{"compound": "Ba8In6O17", "space_group": "C2/m", "method": "r2SCAN", "magnetization M [μB/atom]": 0.00}
{"compound": "LiMnTe2", "space_group": "P-3m1", "method": "r2SCAN", "magnetization M [μB/atom]": 1.00}